With HSE06 on r²SCAN geometries, we obtain for an In atom (bonded to 6 O; to 5 O without the defect; 3.96 Å from the defect) at interstitial H (charge +1; as a hydroxyl; nearest metals Ga at 2.4 Å, Zn at 2.6 Å, Ga at 2.6 Å, In at 2.7 Å and In at 2.7 Å) in amorphous InGaZnO4 (cooled at 270 K/ps) (remark: such values missed their lab check, which had only other elements; a learned potential made the glass) a ¹¹⁵In nuclear quadrupole coupling constant (C_Q) of 270 MHz. Calculations on the reaction O-SiCl3* + NH3 → O-SiCl2(NH2)* + HCl (co-reactant's ligand exchange; following O-H* + SiCl4 → O-SiCl3* + HCl; the grafted Si is bonded to one O of the surface) on silanol-terminated SiO<sub>2</sub>(101) in the α-cristobalite structure, α<sub>OH</sub> = 4.9 OH/nm² (single silanols only) (1.63 nm² cell) with transition-state theory on r²SCAN+rVV10 (remark: this method missed its lab check on barriers; the products lie above the transition state) yield a log10 of the rate coefficient in s⁻¹ for crossing the barrier out of the adsorbed state at 300 °C of 8.0 and a log10 of the rate coefficient in s⁻¹ for crossing the barrier out of the adsorbed state at 400 °C of 8.8. Calculations on a free-standing (-111) film of 6 cation layers cut from monoclinic (P21/c) HfO2 (bare, doped with 1 N for O and 1 F for O per 44 Å² cell, dopants in the outermost cation layer) with one-shot HSE06 on r²SCAN+rVV10 orbitals and geometries (remark: the same calculation in r2SCAN+rVV10 missed its lab check) yield an E<sub>seg</sub> relative to the film center (negative favors segregation) of -0.809 eV per N. Calculations on MoF<sub>5</sub>* + AlH<sub>2</sub>* → MoF<sub>4</sub>* + AlH<sub>2</sub>F* on Mo(110) with optB88-vdW//rev-vdW-DF2 (remark: this method puts whole depositions too far uphill) yield a reaction energy E<sub>rxn</sub>, non-interacting separate adsorbates of -1.42 eV. Calculations on the band of the symmetric C-H stretch of CH2 bonded to C and N (one mode per cell) at the reacting site after the step Si-H* + Hf(NEtMe)4 → Si-Hf(NEtMe)3* + HNEtMe on hydrogen-terminated silicon (100)-(2×1) with one hydrogen atom at each end of every dimer (1.2 nm² cell) with rev-vdW-DF2 (remark: the product may have lower forms) yield an average interatomic distance in the bonds that stretch of 1.116 Å. With transition-state theory on optB88-vdW//r²SCAN+rVV10, we obtain for the reaction Hf(NEtMe)4 → Hf(NEtMe)3* + NEtMe* (Hf(NEtMe)4 = tetrakis(ethylmethylamido)hafnium) at a full inhibitor layer of bis(dimethylamino)dimethylsilane (bound by SiMe2(NMe2)2 → SiC6H17N2* + ½ H2; 1.9 per nm²), less one molecule per cell, on Ru(0001) (clean surface) (1.57 nm² cell, gas at 10 Pa) (remark: not checked against measurements; an unconfirmed saddle; the product can fall back, so it assumes a further step that takes 1 s; with estimated vibrations) a common logarithm of the net per-site reaction rate in s⁻¹ at 150 °C, competition from other reactions ignored of -13.3, a common logarithm of the net per-site reaction rate in s⁻¹ at 250 °C, competition from other reactions ignored of -13.7 and a common logarithm of the net per-site reaction rate in s⁻¹ at 350 °C, competition from other reactions ignored of -14.8.